Compound, Space group, Case, Theory, Remark, Ga 2p binding energy shift relative to defect-free bulk in the initial-state approximation (single atom 4.6 Å from the defect centre) [eV]
zinc-blende GaSb, F-43m, "interstitial H, charge +1", r²SCAN, "such values missed their lab check, which had only other elements; one k-point can split like atoms by about 0.3 eV", 0.22